Formula, Space group, Case, measured, Method, Density ρ [g/cm³], Mean distance to the closest neighbouring atom [angstrom], Lattice parameter along the a axis [angstrom], Lattice parameter c [angstrom], Minimum pair distance r_min around Fe sites [angstrom]
FeSi, P63/mmc, started as wurtzite, "FeSi (cubic, P213): density 6.1 g/cm³ (298 K)", DFT-PBEsol, 4.671, 2.245, 3.918, 4.489, 2.245